Computed values

SrI₂·6H₂O (011̄1) surface in P321 by r²SCAN+rVV10 => E_surf 0.2 J/m2
VHfBiO₆ in P2₁2₁2 by an optimally tuned hybrid with spin-orbit coupling => calculated band-gap energy 4.2 eV
BiZnNaSb in I4/mmm by r2SCAN => G 12 GPa, E-modulus 31 GPa
Be2Fe2GeSiO8 in R3 by r²SCAN+U, quasi-harmonic to first order => α_V/3 (300 K, r2SCAN+U) 1.8 ppm/K, average linear CTE (300–1000 K, r2SCAN+U) 3.7 ppm/K, mean Grüneisen coefficient at 300 K using Hubbard-corrected r2SCAN 0.32, (∂p/∂T)_V (300 K, r2SCAN+U) 0.79 MPa/K